Compound  Space group  System  Functional  Remark  Result
monoclinic zirconium(IV) oxide  -  Mg_Zr, charge -1, spin 1/2, about C1 symmetry, nucleus: Zr with 7 O at 2.05 to 2.25 Å, 2.25 Å from the atom with the most spin  HSE06  this charge is never the stable one  quadrupole interaction constant eQV_zz/h for zirconium-91 -29.1 MHz; EFG asymmetry parameter η 0.30; site spin magnetisation (Voronoi-cell integration) -0.013 electrons; s-projected spin magnetization within the atom's PAW sphere -0.002 electrons; p contribution to the site's PAW-sphere spin magnetisation -0.001 electrons; d-orbital spin population in the atom's PAW sphere -0.009 electrons
ordered Hf0.5Zr0.5O2  Pc, no. 7  Sb_Hf, polar orthorhombic phase, Hf and Zr in alternate (001) planes, charge -2, spin 1/2, about C1 symmetry, nucleus: Zr with 7 O at 2.13 to 2.35 Å, with the most spin  r²SCAN on HSE06 geometries  not checked against measurements; this charge is never the stable one; a lower, rearranged state exists; the sign means little, as η is near 1  quadrupole interaction constant eQV_zz/h for zirconium-91 -24.2 MHz